Calculated properties

Ba2YScO5 (Cmc21) | r2SCAN shifted to the HSE06 gap | onset of direct absorption at 1 per μm 5.06 eV | theoretical onset above band gap 0.39 eV | onset of direct absorption at 10 per μm 5.78 eV | direct absorption at 589 nm 0.00 per μm | efficiency of an ideal solar cell 0.5 μm thick by direct absorption 0.0 %
TlBa2LaSe4 (P2/m, No. 10) | r2SCAN+rVV10 | mean Bader charge (Tl) 0.49 e | mean Bader charge (Ba) 1.43 e | mean Bader charge (La) 1.86 e | mean Bader charge (Se) -1.30 e
Sc6RuIr5 (Cmmm, No. 65) | r2SCAN | energy of formation -1.1 eV per atom
Sc3Hf4TiN8 (R-3m, No. 166) | r2SCAN | field gradient Vzz (Sc) 0.11 ×10²¹ V/m² | field gradient's asymmetry (Sc) 0.53 | quadrupole coupling size (Sc) 0.592 MHz | highest NQR line (Sc) 0.123 MHz | field gradient Vzz (Ti) 0.40 ×10²¹ V/m² | field gradient's asymmetry (Ti) 0.00
Mn3VS6 (R3, No. 146) | r2SCAN | volume 18 Å³ per atom
Ca(OH)2 (C2/c, No. 15) | r2SCAN shifted to the HSE06 gap | refractive index at long wavelengths 1.63 | electronic permittivity 2.65 | refractive index at 589 nm 1.64 | birefringence at long wavelengths 0.011 | birefringence at 589 nm 0.011 | Abbe number 60 [expt.: Ca(OH)2 (portlandite): refractive index = 1.574 (single tabulated value); Ca(OH)2 (portlandite, P-3m1): size of the birefringence = 0.029 (optically negative)]
Zr2Ti2Zn (C2/c, No. 15) | r2SCAN | energy of formation -0.1 eV per atom
PbC4O4 (I4_1/amd, No. 141) | r2SCAN | energy of formation -0.7 eV per atom
Ce3Ni2Ga2 (Pbcm, No. 57) | r2SCAN | net moment 0.4 μB per atom
Mg2Ni9O13 (C2/m, No. 12) | r2SCAN+U | bulk modulus 185 GPa
LaCeSbBr2 (P3m1, No. 156) | r2SCAN+rVV10 | sizes of spin moments (with spin-orbit coupling, Ce) 1.07 μB | net spin moment (with spin-orbit coupling) 1.12 μB per formula unit
Pd2Pt5Al (I4/mmm, No. 139) | r2SCAN | reflectance (450 nm) 66 % | reflectance (550 nm) 71 % | reflectance (633 nm) 72 % | reflectance (650 nm) 72 %
Y2Au3Si (Fmmm) | r2SCAN | theoretical band gap with spin-orbit coupling 0.00 eV
CaRh4B4 (P4_2/n, No. 86) | r2SCAN | colour CIELAB (L*) 75 | colour CIELAB (a*) 0.00 | colour CIELAB (b*) 1 | colour CIELAB (C*) 1
Pd15AuSn4 (P4/mmm, No. 123) | r2SCAN | mean Bader basin volume (Pd) 16.0 Å³ | mean Bader basin volume (Au) 17.7 Å³ | mean Bader basin volume (Sn) 15.4 Å³
Ba3V(BO3)3 (R-3) | r2SCAN+U shifted to the HSE06 gap | refractive index at 589 nm (across c) 1.80 | refractive index at 589 nm (along c) 1.82
ZrNi5 (P6/mmm, No. 191) | r2SCAN | field gradient Vzz (Zr) 9.61 ×10²¹ V/m² | field gradient's asymmetry (Zr) 0.00 | quadrupole coupling size (Zr) 40.9 MHz | highest NQR line (Zr) 12.3 MHz
Ni2MnSbO6 (P1, No. 1) | r2SCAN+U | Curie temperature 54 K | mean field temperature 84 K | Curie Weiss temperature -39 K | magnon bandwidth 27 meV | spin wave stiffness 44 meV Å² | exchange stiffness 0.67 pJ/m
Fe3V(PO4)6 (R3, No. 146) | r2SCAN+U | states at the Fermi level 0.27 per eV per atom
NaSr2InBr6 (R3, No. 146) | r2SCAN+rVV10 | energy above hull 67 meV/atom | cohesive energy 3.55 eV/atom | density 3.69 g/cm³
Hf2TiS4 (C2/m, No. 12) | HSE06 | theoretical band gap 0.0 eV
Y2Pd3ZnGa4 (P-4m2, No. 115) | r2SCAN | mean Bader basin volume (Y) 16.2 Å³ | mean Bader basin volume (Pd) 22.5 Å³ | mean Bader basin volume (Zn) 16.1 Å³ | mean Bader basin volume (Ga) 16.7 Å³
Sc8CSe4S3 (R-3m, No. 166) | r2SCAN | electrons per atom (filled shells, S 3p) 4.7 | band centre from the Fermi level (filled shells, S 3p) -5.74 eV
ScPd6Bi (P4/mmm) | r2SCAN | electrons per atom (filled shells, Bi 6p) 3.0 | band centre from the Fermi level (filled shells, Bi 6p) -4.64 eV
RhPt12Zn3 (P4/mmm) | r2SCAN | nearest neighbours (Pt–Zn) 2.74 Å | nearest neighbours (Pt–Pt) 2.75 Å | nearest neighbours (Rh–Pt) 2.76 Å
NbVPd6 (P4/mmm, No. 123) | r2SCAN | largest spin moment within a sphere 2.19 μB
Ca2La2PdPt2 (C2/m, No. 12) | r2SCAN | energy of formation -0.9 eV per atom
HfNbMo4 (Cmmm, No. 65) | r2SCAN | energy of formation -0.1 eV per atom
Mg2(SeO3)F2 (Pnma, No. 62) | r2SCAN | electron density of states mass 4.8 m_e | effective density of conduction states at 300 K 2.7e+20 per cm³ | distance to the next conduction band 0.00 eV | hole mass 5.3 m_e | hole density of states mass 8.9 m_e | effective density of valence states at 300 K 6.7e+20 per cm³
La2NiGe3 (Fmmm, No. 69) | r2SCAN | reflectance (450 nm) 43 % | reflectance (550 nm) 48 % | reflectance (633 nm) 48 % | reflectance (650 nm) 48 %
YMg14Zr (P-6m2) | r2SCAN | plasma frequency 3.58 eV | rms Fermi velocity 4.44 ×10⁵ m/s | resistivity times mean free path 18.9 ×10⁻¹⁶ Ω m² | lowest plasma frequency 3.11 eV | highest plasma frequency 3.79 eV | resistivity times mean free path along best axis 17.4 ×10⁻¹⁶ Ω m²
Sc2AgC (R-3m, No. 166) | r2SCAN | mean Bader charge (Sc) 1.63 e | mean Bader charge (Ag) -1.03 e | mean Bader charge (C) -2.23 e